DFT results

When Ti₄Mo (I4/m) is calculated with WC, the D(E) averaged from about 0.2 eV below to about 0.2 eV above EF is 1.585 states/eV per atom.
We ran DFT-PBEsol on TiAgZn₂ (Fm3̄m) (same cell size and shape as ZrAgZn₂) and found that its D(E) averaged from about 0.2 eV below to about 0.2 eV above EF is 0.674 states/eV per atom and its average vF is 3.154 10⁵ m/s.
When Rh₂PdZn₃ (P4/mmm) is calculated with optB86b-vdW, the D(E) averaged from about 0.2 eV below to about 0.2 eV above EF is 0.420 states/eV per atom.
We ran AM05 on LaAuAl (C2/m) and found that its D(E) averaged from about 0.2 eV below to about 0.2 eV above EF is 0.615 states/eV per atom.
We ran rVV10 on Nb₅VMo₂ (C2) (-1.5% axial strain in the [100] direction) and found that its D(E) averaged from about 0.2 eV below to about 0.2 eV above EF is 1.015 states/eV per atom.
When PtAl (Pm3̄m) (same cell size and shape as PtCu) is calculated with LAK, the D(E) averaged from about 0.2 eV below to about 0.2 eV above EF is 0.304 states/eV per atom and the average vF is 10.88 10⁵ m/s.
We ran HSE03 on ZrHfNbN₃ (P3m1) (biaxial ε∥ = -2.25%, (0001) plane) and found that its D(E) averaged from about 0.2 eV below to about 0.2 eV above EF is 0.287 states/eV per atom and its average in-plane stress (tensile positive) is -10.81 GPa.
When WPtCd (P4/nmm) (+3% biaxial strain in the (001) plane, other dimensions held) is calculated with WC, the D(E) averaged from about 0.2 eV below to about 0.2 eV above EF is 0.539 states/eV per atom.
When AgAl₃ (P2/c) is calculated with OFR2, the D(E) averaged from about 0.2 eV below to about 0.2 eV above EF is 0.333 states/eV per atom.
When CaYPd₂ (P4/mmm) is calculated with DFT-HSE06, the D(E) averaged from about 0.2 eV below to about 0.2 eV above EF is 0.462 states/eV per atom, the average vF is 5.924 10⁵ m/s, the VRH shear modulus G is 26.90 GPa, the VRH Young's modulus is 70.42 GPa, the elastic modulus C11 is 104.6 GPa and the elastic modulus C12 is 46.28 GPa.
We ran DFT-HSE06 on ZrHfIr₆ (P4/mmm) and found that its D(E) averaged from about 0.2 eV below to about 0.2 eV above EF is 0.489 states/eV per atom.
When V₂SiMoC₄ (P3m1) (biaxial ε∥ = -0.5%, (0001) plane) is calculated with DFT-HSE06, the D(E) averaged from about 0.2 eV below to about 0.2 eV above EF is 0.316 states/eV per atom, the energy relative to the unstrained structure is 0.604 meV/atom and the average in-plane stress (tensile positive) is -1.681 GPa.
We ran DFT-r2SCAN on BaAuZn₂Si (I4mm) and found that its D(E) averaged from about 0.2 eV below to about 0.2 eV above EF is 0.346 states/eV per atom, its direction-averaged Drude plasma frequency is 5.119 eV, its Drude ħω_p (ab-plane component) is 4.931 eV, its unscreened plasma frequency along c is 5.476 eV, its bulk resistivity × MFP, directional mean is 15.10 10⁻¹⁶ Ω m² and its ρλ perpendicular to the c-axis is 14.71 10⁻¹⁶ Ω m².
When Rb₂PdCuF₆ (Fm3̄m) (same cell size and shape as Rb₂PdAgF₆) is calculated with BLYP, the D(E) averaged from about 0.2 eV below to about 0.2 eV above EF is 0.408 states/eV per atom and the maximum atom-resolved spin moment is 0.000 μB.
We ran DFT-HSE06 on NbV₂C₂ (R3̄m) and found that its D(E) averaged from about 0.2 eV below to about 0.2 eV above EF is 0.360 states/eV per atom, its VRH shear modulus G is 147.6 GPa, its VRH Young's modulus is 373.5 GPa, its elastic modulus C11 is 518.8 GPa, its elastic modulus C12 is 125.5 GPa and its elastic modulus C13 is 155.7 GPa.
When Mn₂CoGa (F4̄3m) (under biaxial strain of +3.6% in the (001) plane, other dimensions fixed) is calculated with DFT-HSE06, the D(E) averaged from about 0.2 eV below to about 0.2 eV above EF is 0.520 states/eV per atom, the spin polarisation near the Fermi level is -56.59 % and the maximum atom-resolved spin moment is 4.353 μB.